At the DFT (PBE) level, a 2D sheet of SnGe₂Sb₆Te₁₂ (remark: doubtful: the cell and its end members may not have kept one structure) shows an energy of mixing from GeSb2Te4 and SnSb2Te4 as such sheets of 2.742 meV/atom.